DFT results

[DFT (r2SCAN)] La3CuAg2 in #65: small-sphere absorption in water over the 400–700 nm range = 25 μm²/μm³, small-sphere absorption in water over the 700–1350 nm range = 7.3 μm²/μm³
[DFT (r2SCAN)] Ca4SiP in I41/amd: small-sphere absorption in water over the 400–700 nm range = 9.0 μm²/μm³, small-sphere absorption in water over the 700–1350 nm range = 2.8 μm²/μm³
[r2SCAN+rVV10] Ba3Pt2As4 in #12: small-sphere absorption in water over the 400–700 nm range = 13 μm²/μm³, small-sphere absorption in water over the 700–1350 nm range = 4.0 μm²/μm³
[DFT (r2SCAN)] Ca3Sn5 in #63: small-sphere absorption in water over the 400–700 nm range = 15 μm²/μm³, small-sphere absorption in water over the 700–1350 nm range = 4.0 μm²/μm³
[r2SCAN+rVV10] PtBi3 in Im-3: small-sphere absorption in water over the 400–700 nm range = 15 μm²/μm³, small-sphere absorption in water over the 700–1350 nm range = 4.0 μm²/μm³
[DFT (r2SCAN)] Ti3Ni4Zn in #166: small-sphere absorption in water over the 400–700 nm range = 10 μm²/μm³, small-sphere absorption in water over the 700–1350 nm range = 7.7 μm²/μm³
[DFT (r2SCAN)] Zn13Al3 in #38: small-sphere absorption in water over the 400–700 nm range = 3.6 μm²/μm³, small-sphere absorption in water over the 700–1350 nm range = 1.6 μm²/μm³
[DFT (r2SCAN)] BaPd3Ag2 in #191: small-sphere absorption in water over the 400–700 nm range = 18 μm²/μm³, small-sphere absorption in water over the 700–1350 nm range = 4.5 μm²/μm³
[DFT (r2SCAN)] Ag5AuZn6 in #65: small-sphere absorption in water over the 400–700 nm range = 22 μm²/μm³, small-sphere absorption in water over the 700–1350 nm range = 0.61 μm²/μm³
[DFT (r2SCAN)] La2CuZn3 in #69: small-sphere absorption in water over the 400–700 nm range = 28 μm²/μm³, small-sphere absorption in water over the 700–1350 nm range = 4.2 μm²/μm³
[DFT (r2SCAN)] Ca2CuIn3 in #25: small-sphere absorption in water over the 400–700 nm range = 24 μm²/μm³, small-sphere absorption in water over the 700–1350 nm range = 3.4 μm²/μm³
[DFT (r2SCAN)] La4Rh3Au in Pmm2: small-sphere absorption in water over the 400–700 nm range = 14 μm²/μm³, small-sphere absorption in water over the 700–1350 nm range = 5.1 μm²/μm³